{"formula": "HfPdSi", "sg": "Pnma", "case": "r2SCAN structure, axes b < a < c", "xc": "LAK", "remark": "its Fermi surface is small, so slight doping could change this greatly", "product ρλ of resistivity and mean free path (constant mean free path, along a) [×10⁻¹⁶ Ω m²]": 179, "product ρλ of resistivity and mean free path (constant mean free path, along b) [×10⁻¹⁶ Ω m²]": 124, "product ρλ of resistivity and mean free path (constant mean free path, along c) [×10⁻¹⁶ Ω m²]": 234, "product ρλ of resistivity and mean free path (constant mean free path, from the conductivity's mean over directions) [×10⁻¹⁶ Ω m²]": 168}